When Mo3N6Y2 (P6_3/mcm) is calculated with r2SCAN, the ΔE_f is -1.16 eV atom⁻¹.

We ran r2SCAN+rVV10 on Cs2Ge2O7Si (Cc) and found that its cell volume per atom is 17.2 Å³ per atom.

We ran r2SCAN on AlBe2Os2Si (C2) and found that its ΔE_f is -0.38 eV atom⁻¹.

When BaYSnP3 (Cmcm) is calculated with r2SCAN, the D_calc is 4.44 g/cm^3, the formation energy with respect to competing phases is 103 meV atom⁻¹ and the E_coh per atom is 4.29 eV atom⁻¹.

When an Al2Au6Hf7N5(001) slab (Cm) is calculated with r2SCAN (remark: on the second side of (001), O next to Au, H to Au and Hf), the H2O dissociated-state energy with the fragments next to each other (r2SCAN meta-GGA) is 0.93 eV.

We ran HSE06 on O3ScV (R-3) (remark: the magnetic order is undecided) and found that its magnetic moment per atom is 0.00 μB per atom.

When Al2SeTe2 (Cmc2_1) (carriers: electrons) is calculated with HSE06, the minimum direct CB1–CB2 splitting near the CBM (HSE06, up to 5 eV) is 0.00 eV.

We ran r2SCAN on a B3Ba3CaN6Na(10-10) slab (R-3m) (remark: may be polar) and found that its surface energy per unit area is 0.95 J/m2.